When (0001) cleavage through a layer of substitutional Si on Co sites in cobalt (space group P63/mmc, hexagonal) (Si coverage 4.78 atoms nm⁻² or 1 per 4 primitive 1×1 cells, no net cell charge, cleavage through a 1.98 Å interlayer gap) is calculated with r²SCAN+rVV10 on rescaled PBEsol geometries (remark: not checked against measurements), the change in the work of rigid separation from the pure host value, per silicon atom is -0.74 eV, the ideal cleavage strength (rigid separation, estimated at the opening where the PBEsol stress peaks) is 33.3 GPa and the relative change in maximum cleavage stress compared with the pristine crystal, estimated at the PBEsol peak-stress separation is -9.8 %.